DFT results

DFT-r2SCAN predicts that cubic CsTaF6 (Ia-3) has a volumetric mass density of 4.35 g/cm^3, a decomposition energy ΔEd (compound minus competing phases) of 16 meV/atom and a crystal binding energy relative to isolated atoms of 5.26 eV per atom.
DFT-r2SCAN predicts that alpha-SnWO4 has a volumetric mass density of 7.36 g/cm^3 and a crystal binding energy relative to isolated atoms of 5.79 eV per atom.
r2SCAN+D4 predicts that Cd3SCl4 (P3m1) has a volumetric mass density of 4.44 g/cm^3 and a decomposition energy ΔEd (compound minus competing phases) of 31 meV/atom.
In experiments on Mo2B (I4/mcm), the density is 9.31 g/cm³ (X-ray density). DFT-r2SCAN predicts that tetragonal Mo2B (I4/m) has a volumetric mass density of 9.20 g/cm^3, a decomposition energy ΔEd (compound minus competing phases) of 17 meV/atom and a D(EF) of 0.68 per eV per atom.
DFT-r2SCAN gives Li3Sn3AsP2 (P31m) a volumetric mass density of 4.05 g/cm^3, a decomposition energy ΔEd (compound minus competing phases) of 50 meV/atom and a crystal binding energy relative to isolated atoms of 3.05 eV per atom.
r2SCAN+rVV10 predicts that TlO(OH) (R3m) has a volumetric mass density of 8.01 g/cm^3, a decomposition energy ΔEd (compound minus competing phases) of 45 meV/atom and a crystal binding energy relative to isolated atoms of 3.46 eV per atom.
DFT-r2SCAN predicts that cubic Mg2RhSb (F-43m) has a volumetric mass density of 6.33 g/cm^3, a decomposition energy ΔEd (compound minus competing phases) of 277 meV/atom and a D(EF) of 0.20 per eV per atom.
r2SCAN+rVV10 predicts that Pt3Pb2Se2 (Cmcm) has a volumetric mass density of 12.19 g/cm^3, a decomposition energy ΔEd (compound minus competing phases) of -3 meV/atom, a crystal binding energy relative to isolated atoms of 4.68 eV per atom and a D(EF) of 0.20 per eV per atom.
DFT-r2SCAN predicts that hexagonal YPtP (P-6m2) has a volumetric mass density of 9.16 g/cm^3, a decomposition energy ΔEd (compound minus competing phases) of -70 meV/atom, a crystal binding energy relative to isolated atoms of 5.91 eV per atom and a D(EF) of 0.36 per eV per atom.
r2SCAN+rVV10 predicts that tetragonal K2Au (I4/mmm) has a volumetric mass density of 3.67 g/cm^3, a decomposition energy ΔEd (compound minus competing phases) of 38 meV/atom, a crystal binding energy relative to isolated atoms of 2.04 eV per atom and a D(EF) of 0.58 per eV per atom.
In the lab, MgTe (phase not stated) shows a cohesive energy of 2.86 eV per atom (heats of formation). In the lab, MgTe (wurtzite, P63mc) shows a density of 3.86 g/cm³ (calculated (X-ray) density). r2SCAN+rVV10 predicts that MgTe (Fm-3m) has a volumetric mass density of 4.85 g/cm^3, a decomposition energy ΔEd (compound minus competing phases) of 36 meV/atom and a crystal binding energy relative to isolated atoms of 3.15 eV per atom.
In the lab, Mg2TiO4 (P4122) shows a density of 3.52 g/cm³ (tetragonal). DFT-r2SCAN gives ordered inverse spinel Mg2TiO4 a volumetric mass density of 3.55 g/cm^3, a decomposition energy ΔEd (compound minus competing phases) of 5 meV/atom and a crystal binding energy relative to isolated atoms of 5.94 eV per atom.